DFT results

According to PBEsol, Zr–vacancy pair on the Al sublattice in Al3Zr (Pm-3m, cubic) (remark: the same calculation in r2SCAN missed its lab check on diffusion in compounds) has an effective formation energy at 300 °C and exact stoichiometry of 1.62 eV. According to RPBE, a Lu(i) center in Al3Lu (Pm-3m, cubic) (remark: not checked against measurements; its lowest form is Lu on Al's site plus Al interstitial) has an effective formation energy at 300 °C and exact stoichiometry of 3.06 eV and a binding energy (Lu on Al's site and Al interstitial, positive = bound) of 0.45 eV. At the PBEsol level, the Si adatom on the Si-terminated (101) surface of ThSi2-type LaSi2 (ideal cut) (remark: not checked against measurements; its lowest form is Si vacancy plus 2 × Si adatom; another, rearranged cut of this plane is lower; this ideal face wouldn't be stable in equilibrium) shows an effective formation energy (stoichiometric bulk reference, 300 °C) of -1.07 eV. At the r2SCAN level, the Ni vacancy on Al/Ni-terminated D513 Ni2Al3(01-11) (ideal cut, lowest-energy termination) (remark: not checked against measurements; this ideal face wouldn't be stable in equilibrium) shows an effective formation energy (stoichiometric bulk reference, 300 °C) of 0.12 eV.